Calculated properties

At the HSE06 level, interstitial F atom in a stack of amorphous HfO$_2$ and amorphous SiO$_2$ contacted on both sides by TiN(001) electrodes, with 1.7 additional O atoms per square nanometre (11.1 Å from the electrode's outer plane at interface 1 (with the amorphous HfO2) and 1.1 Å from the boundary between the oxides, in the amorphous HfO2, 8.6×10¹³ per cm²) (remark: one site in one model) shows an electrons donated by the defect to the electrode (Bader) of -0.52, a length of the shortest bond formed by the F atom, with Hf of 2.130 Å and a Bader charge of the F atom of -0.78 e. According to r2SCAN+rVV10, Pca2₁ HfO$_2$ with 6.25% Er on cation sites, compensated by vacancies on 1.56% of O sites (ε$_{xx}$ = ε$_{yy}$ = -2% referred to the polar phase's (001) plane, this phase's own lowest-energy orientation, one SQS realization, Hf$_{30}$Er$_2$O$_{63}$) (remark: not checked against measurements) has a shortest pseudocubic lattice parameter of 4.931 Å, an intermediate pseudocubic lattice constant of 5.139 Å and a longest pseudocubic lattice constant of 5.266 Å. According to optB88-vdW on rev-vdW-DF2 geometries, an ordered monolayer of the carboxylic acid C12H24O2 (R-COOH → RCOO* + ½ H2, R = undecyl) on pristine NiAl(110) (areal density 4.33 nm⁻², 1-molecule supercell) (remark: not checked against measurements; noisy by about 0.05 eV) has a work function of the bare surface of 4.92 eV. At the BEEF-vdW on rev-vdW-DF2 geometries level, an ordered monolayer of the phosphonic acid C12H27O3P (R-PO(OH)2 → RPO3H* + ½ H2, R = dodecyl) on bare Ru(10-10) (remark: not checked against measurements; a small difference, which magnifies errors) shows a reaction energy per additional molecule as coverage goes from 3.49 to 4.36 nm⁻² (negative if favourable) of -3.3 eV. According to r2SCAN, I replacing Sb (I$_\text{Sb}$) in ordered AlSb$_{0.125}$As$_{0.875}$ (space group F$\bar{4}$3m) (alloy with an ordered atomic arrangement) has a d$_{min}$(I–Al), q = 0 of 2.75 Å and an I displacement from the ideal lattice site, charge state 0 of 0.03 Å. According to DD-r2SCAN, N on O's site next to Ti on Hf's site in HfSiO4 (space group I41/amd) (in its lowest form at each charge) (remark: not checked against measurements) has a minimum principal component of the elastic dipole tensor, charge state -1, Fermi level at the valence band maximum (positive for expansion) of -5.7 eV, a median eigenvalue of P$_{ij}$ for q = -1 and E$_F$ = E$_v$ (positive = lattice expansion) of -5.1 eV and a P$_1$ in the -1 charge state for E$_F$ = E$_v$ (elastic dipole principal values ordered P$_1$ ≥ P$_2$ ≥ P$_3$, positive for dilatation of the crystal) of 0.4 eV. At the DD-r2SCAN level, the Al-Mo pair (Al$_\text{In}$–Mo$_\text{In}$) in bixbyite In$_2$O$_3$ (space group Ia$\bar{3}$) (charge-state-specific ground-state geometry) (remark: its two charges lie on unlike sites or axes; not checked against measurements) shows a charge-state transition level (+3/+2) referenced to the VBM of 1.91 eV, a pressure coefficient of the energy separation from the VBM up to the (+3/+2) level of -14 meV/GPa and a linear pressure coefficient of E$_{CBM}$ − ε(+3/+2) of 49 meV/GPa. At the one-shot HSE06 on r2SCAN+rVV10 orbitals and geometries level, a vacuum-separated ZrO$_2$ (010) slab containing 6 cation planes and constructed from the non-centrosymmetric orthorhombic structure (space group Pca2_1) (c is the polar axis, 2×1 in-plane supercell, bare, 1 Ge on Zr sites per 54 Å² cell, in the outermost cation layer) (remark: the same calculation in r2SCAN+rVV10 missed its lab check) shows an E$_{seg}$ of Ge from mid-film, negative = favorable of -0.655 eV per Ge. According to ωB97X-D3(BJ), gaseous MgCp2(OH2)⁺ (doublet, cation of: aquabis(cyclopentadienyl)magnesium) has a zero-point vibrational energy of 5.214 eV. At the HSE06 on r2SCAN geometries level, an H atom (of a hydroxyl; nearest O at 0.985 and 2.54 Å; its O has Zn at 2.06 Å (which has 4 O), In at 2.17 Å (5 O), In at 2.50 Å (6 O); H at 1.62 Å) at two interstitial H from a split H2 (charge 0; as one H on metal and a hydroxyl; the metals nearest to either H are Zn at 1.7 Å, Zn at 1.8 Å, Zn at 2.2 Å, In at 2.6 Å and In at 2.8 Å) in a-InGaZnO (In:Ga:Zn = 2:1:3) (remark: such values missed their lab check, which had only other elements; a learned potential made the glass) shows a C_Q (e²qQ/h) of ²H of 0.243 MHz and a η (EFG) of 0.07. According to r2SCAN-D4/SMD//B3LYP-D4, HF$_2$⁻ attack on the Si-Si bond of Si(OH)$_3$-SiH$_2$CH$_3$ in aqueous solution (carbon-doped silicon cluster model) (3 additional explicit H₂O, etchant at 1 mol L⁻¹, alternative pathway (associative) rather than the lowest found) (remark: this method missed its lab check) has a Gibbs free energy of activation ΔG‡ at 25 °C for the greatest climb from the reactants or any previously reached minimum of 82.0 kJ mol⁻¹. According to HSE06+D3(BJ), a V_O–2H complex near the a-Al$_2$O$_3$/monolayer MoS$_2$ interface (in the amorphous Al$_2$O$_3$, 1.5 Å away from interface 1) (remark: one site in one model; includes a wider rearrangement of the stack; a lower structure may be missing; the passivant doesn't stay bonded at the defect; an unsure charge correction; not checked against measurements) has a binding energy (positive if bound) relative to 2 separate atoms of interstitial H 6.5 Å into the amorphous Al2O3 (Fermi level at the VBM of monolayer MoS2) of -0.38 eV and a binding energy (positive if bound) relative to 2 separate atoms of interstitial H 6.5 Å into the amorphous Al2O3 (Fermi level at mid-gap of monolayer MoS2) of -0.38 eV. At the PBEsol on HSE06 geometries level, the F-Ti pair (F$_\text{O}$–Ti$_\text{Hf}$) in o-HfO$_2$ (space group Pca2$_1$) (charge +2, spin 1/2, on the O site with 3 Hf at a mean 2.10 Å, about C1 symmetry, nucleus: Ti with 6 O at 1.88 to 2.10 Å and 1 F at 2.47 Å, part of the defect, 2.1 Å from the atom with the most spin) (remark: transition-metal guests' couplings missed their lab check; much of the isotropic part may be the PAW potential's error; the electron may be partly the host's own; the orbital term is left out, and may be large) shows a ⁴⁷Ti isotropic hyperfine coupling constant of 3.39 MHz. According to rev-vdW-DF2, the reaction Cu(CH3NC(CH3)NCH2)* → Cu* + CH3NC(CH3)NCH2* on Al/Cu-terminated η2-CuAl(001) (axes b < c < a) has a stretched Cu-N bond length in the TS geometry (bond breaking) of 2.89 Å, a magnitude of the imaginary vibrational wavenumber at the saddle point, slab kept rigid of 49 cm-1, a total net Bader charge of the adsorbed species in the TS geometry of -1.95 e and a ZPE difference between transition state and initial state of -0.02 eV. According to PBE0-D3(BJ)/SMD//B3LYP-D4 with no outer waters, the aqueous conversion of [Fe(CH2N5)2(H2O)4] (octahedral, quintet, ligand bound by 2 ring N) to [Fe(CH2N5)2(H2O)3] (trigonal bipyramidal, quintet, ligand bound by 2 ring N) (balanced by liquid water; ligand, in any protonation state: 5-aminotetrazolate) (remark: not checked against measurements) has a standard Gibbs free energy change at 25 °C of 2.3 kJ mol⁻¹. According to r2SCAN+rVV10, a C atom (bonded to 2 O and C, and to Si of the surface) of intact adsorbed acetic acid on bare Si(111), with adatoms and rest atoms (2×2) (adsorbate coverage of 0.65 per nm²) (remark: the real surface's full reconstruction is left out; at best metastable, as a reacted form is lower; a bond of the surface opens) has a d$_{min}$(C–O) of 1.41 Å, a largest bond length d(C–O) of 1.43 Å, a C-C bond distance of 1.51 Å, a C(adsorbate)-Si(surface) bond distance of 1.97 Å and a height h above the top non-H atom of the adsorbate-free slab of 0.8 Å.